Simulation summary

With r²SCAN+rVV10, we obtain for the (01-15) face of RaSrNBr (space group R-3m, #166) (remark: may be polar) a surface energy of 0.53 J/m2.
Calculations on the (311) face of ordered AlSb0.875P0.125 (space group F-43m, #216) with r2SCAN (remark: may be polar) yield a surface energy of 0.87 J/m2.
Calculations on the (211) face of chalcopyrite zinc tin arsenide with r²SCAN+rVV10 yield a surface energy of 0.83 J/m2.
With r2SCAN, we obtain for the (310) face of Bi2O2(SO4) (space group C2/c, #15) a surface energy of 0.50 J/m2.
Calculations on the (10-4) surface of La6Ir2O (space group P21/c) with r2SCAN (remark: perhaps lowered by a distortion) yield a surface energy of 0.81 J/m2.
With r2SCAN, we obtain for the (111) face of Co2TaAl (space group Fm-3m, #225) a surface energy of 3.11 J/m2.
Calculations on the (110) face of KAgNi2F6 (space group P4/mmm, #123) with r²SCAN+U yield a surface energy of 0.73 J/m2.
Calculations on the (110) face of Y12Ni6Pb (space group Im-3, #204) (same orientation, cut at a different position) with r2SCAN yield a surface energy of 1.15 J/m2.
With r2SCAN, we obtain for the (22-1) face of clinoenstatite-type magnesium metagermanate a surface energy of 1.17 J/m2.
Calculations on the (100) face of HfSn2O6 (space group P42/mnm, #136) with r2SCAN yield a surface energy of 1.47 J/m2.
With r2SCAN, we obtain for the (221) face of Nb3B2 (space group P4/mbm, #127) a surface energy of 3.23 J/m2.
With r2SCAN, we obtain for the (310) face of Hf2Co (space group I4/mcm, #140) a surface energy of 2.14 J/m2.